an antiparallel stack of one upper HfSe2 layer and one lower GaSe layer with the AbbA AcB stacking pattern (sites lettered from the bottom, anions in capitals, strained to a common lattice) was studied in optB86b-vdW (remark: not checked against measurements), where its Δφ (electrostatic potential in vacuum, above minus below) equals -112.7 mV. a bilayer of WSSe (Se-W-S from the bottom) on MoSSe (Se-Mo-S from the bottom) midway between AbA BcB and AbA CaC stacking (sites lettered from the bottom, anions in capitals, strained to a common lattice) was studied in rev-vdW-DF2 (remark: not checked against measurements), where its Δφ (electrostatic potential in vacuum, above minus below) equals -1341.2 mV. Within optB86b-vdW, bilayer α-In2Se3 with AbBcA BaCcB stacking (tetrahedral sides facing away from each other) (under a vertical pressure of 8 GPa, sites lettered from the bottom, anions in capitals) (remark: not checked against measurements; rough, as the gap is nearly or fully closed; a layer's own planes slip at some shifts, so it may keep its form only by symmetry; the stacking is a saddle in r2SCAN+rVV10 once the layers' own planes may shear) is found to have a Δφ (electrostatic potential in vacuum, above minus below) of 77.5 mV, an interlayer shear phonon frequency with the layers treated as rigid of 27.6 cm⁻¹, a LB mode frequency (rigid-layer approximation) of 47.8 cm⁻¹ and a difference in mean electrostatic potential at the atomic sites (upper layer minus lower) of 77.2 mV. Within HSE06-D3(BJ) on r²SCAN+rVV10 geometries, AbA/CaC/AbA/BcB-stacked 4-layer MoSe2 (sites lettered from the bottom, anions in capitals) (remark: not checked against measurements) is found to have a Δφ (electrostatic potential in vacuum, above minus below) of -48.0 mV and an out-of-plane 2D polarization (positive upward) of -0.425 pC/m. Within optB86b-vdW, a bilayer of H-MoSTe (S-Mo-Te from the bottom) on WSe2 midway between AbA BcB and AbA CaC stacking (sites lettered from the bottom, anions in capitals, strained to a common lattice) (remark: not checked against measurements) is found to have a Δφ (electrostatic potential in vacuum, above minus below) of 1338.2 mV. Within HSE06-D3(BJ) on r²SCAN+rVV10 geometries, a 5-layer stack of GaSe in AbbA BccB AbbA BccB AbbA stacking (sites lettered from the bottom, anions in capitals) (remark: not checked against measurements) is found to have a Δφ (electrostatic potential in vacuum, above minus below) of 0.0 mV and an out-of-plane 2D polarization (positive upward) of 0.000 pC/m. Within optB86b-vdW, an antiparallel bilayer of SnS2 on H-MoTe2 in AbA CbA stacking (sites lettered from the bottom, anions in capitals, strained to a common lattice) (remark: not checked against measurements) is found to have a Δφ (electrostatic potential in vacuum, above minus below) of -241.4 mV, an interlayer shear phonon frequency with the layers treated as rigid of 18.3 cm⁻¹ and a LB mode frequency (rigid-layer approximation) of 28.3 cm⁻¹. a parallel bilayer of PtSe2 on ZrS2 midway between AbC AbC and AbC BcA stacking (sites lettered from the bottom, anions in capitals, strained to a common lattice) was studied in HSE06-D3(BJ) on r²SCAN+rVV10 geometries (remark: not checked against measurements), where its Δφ (electrostatic potential in vacuum, above minus below) equals 15.8 mV. Within optB86b-vdW, an antiparallel bilayer of GaSe-type AlTe on InSe in AbbA BaaB stacking (sites lettered from the bottom, anions in capitals, strained to a common lattice) (remark: not checked against measurements) is found to have a Δφ (electrostatic potential in vacuum, above minus below) of 153.4 mV, an interlayer shear phonon frequency with the layers treated as rigid of 12.3 cm⁻¹ and a LB mode frequency (rigid-layer approximation) of 24.7 cm⁻¹. Within rev-vdW-DF2, a parallel bilayer of GaSe-type AlS on H-MoTe2 in AbA BccB stacking (sites lettered from the bottom, anions in capitals, strained to a common lattice) (remark: not checked against measurements) is found to have a Δφ (electrostatic potential in vacuum, above minus below) of 60.2 mV, an interlayer shear phonon frequency with the layers treated as rigid of 19.0 cm⁻¹ and a LB mode frequency (rigid-layer approximation) of 33.4 cm⁻¹. single-layer WSe2 capped with one H-WSTe layer (Te-W-S, S outermost) in AbA-BaB stacking order (sites lettered from the bottom, anions in capitals, strained to a common lattice) was studied in HSE06-D3(BJ) on r²SCAN+rVV10 geometries (remark: not checked against measurements), where its Δφ (electrostatic potential in vacuum, above minus below) equals -1447.0 mV. Within rev-vdW-DF2, antiparallel bilayer PtSe2 with AbC AcB stacking (sites lettered from the bottom, anions in capitals) (remark: not checked against measurements) is found to have a Δφ (electrostatic potential in vacuum, above minus below) of 85.0 mV, an interlayer shear phonon frequency with the layers treated as rigid of 18.2 cm⁻¹, a LB mode frequency (rigid-layer approximation) of 27.5 cm⁻¹ and a difference in mean electrostatic potential at the atomic sites (upper layer minus lower) of 72.1 mV. a bilayer of PtSSe (S-Pt-Se from the bottom) on H-MoTe2 in AbA BcA stacking (sites lettered from the bottom, anions in capitals, strained to a common lattice) was studied in HSE06-D3(BJ) on r²SCAN+rVV10 geometries (remark: not checked against measurements), where its Δφ (electrostatic potential in vacuum, above minus below) equals 401.3 mV. Within optB86b-vdW, a parallel bilayer of H-WTe2 on H-MoTe2 in AbA CaC stacking (sites lettered from the bottom, anions in capitals, strained to a common lattice) (remark: not checked against measurements) is found to have a Δφ (electrostatic potential in vacuum, above minus below) of 98.3 mV, an interlayer shear phonon frequency with the layers treated as rigid of 15.3 cm⁻¹ and a LB mode frequency (rigid-layer approximation) of 23.3 cm⁻¹. Within rev-vdW-DF2, an antiparallel bilayer of CdBr2 on InSe in AbbA AcB stacking (sites lettered from the bottom, anions in capitals, strained to a common lattice) (remark: not checked against measurements) is found to have a Δφ (electrostatic potential in vacuum, above minus below) of 20.6 mV. 8-layer WS2 with AbA BcB CaC AbA BcB CaC AbA BcB stacking (sites lettered from the bottom, anions in capitals) was studied in HSE06-D3(BJ) on r²SCAN+rVV10 geometries (remark: not checked against measurements), where its Δφ (electrostatic potential in vacuum, above minus below) equals -344.2 mV and its out-of-plane 2D polarization (positive upward) equals -3.048 pC/m. a 4-layer stack of BN in Ab Ca Ac Cb stacking (sites lettered from the bottom, anions in capitals) was studied in HSE06-D3(BJ) on r²SCAN+rVV10 geometries (remark: not checked against measurements), where its Δφ (electrostatic potential in vacuum, above minus below) equals 0.0 mV and its out-of-plane 2D polarization (positive upward) equals 0.000 pC/m. an antiparallel bilayer of SnS2 on ZrS2 midway between AbC AcB and AbC BaC stacking (sites lettered from the bottom, anions in capitals, strained to a common lattice) was studied in rev-vdW-DF2 (remark: not checked against measurements), where its Δφ (electrostatic potential in vacuum, above minus below) equals 12.6 mV. Within HSE06-D3(BJ) on r²SCAN+rVV10 geometries, a parallel bilayer of PtSe2 on GaSe in AbbA CaB stacking (sites lettered from the bottom, anions in capitals, strained to a common lattice) (remark: not checked against measurements) is found to have a Δφ (electrostatic potential in vacuum, above minus below) of -75.9 mV. an antiparallel bilayer of CdI2-type PbCl2 on InSe in AbbA AcB stacking (sites lettered from the bottom, anions in capitals, strained to a common lattice) was studied in optB86b-vdW (remark: not checked against measurements), where its Δφ (electrostatic potential in vacuum, above minus below) equals 34.0 mV. a parallel bilayer of HfS2 on H-MoTe2 midway between AbA BcA and AbA CaB stacking (sites lettered from the bottom, anions in capitals, strained to a common lattice) was studied in optB86b-vdW (remark: not checked against measurements; rough, as the gap is nearly or fully closed), where its Δφ (electrostatic potential in vacuum, above minus below) equals -302.8 mV. Within HSE06-D3(BJ) on r²SCAN+rVV10 geometries, a bilayer of α-In2Se3-type Ga2Se3 (fourfold side down) midway between AbBcA BcCaB and AbBcA CaAbC stacking (sites lettered from the bottom, anions in capitals) (remark: not checked against measurements) is found to have a Δφ (electrostatic potential in vacuum, above minus below) of -2611.0 mV. a bilayer of MoSSe (S-Mo-Se from the bottom) on MoSe2 in AbA AcA stacking (sites lettered from the bottom, anions in capitals, strained to a common lattice) was studied in rev-vdW-DF2 (remark: not checked against measurements), where its Δφ (electrostatic potential in vacuum, above minus below) equals 665.6 mV. an antiparallel bilayer of PtSe2 on HfS2 in AbC CbA stacking (sites lettered from the bottom, anions in capitals, strained to a common lattice) was studied in optB86b-vdW (remark: not checked against measurements), where its Δφ (electrostatic potential in vacuum, above minus below) equals 157.1 mV.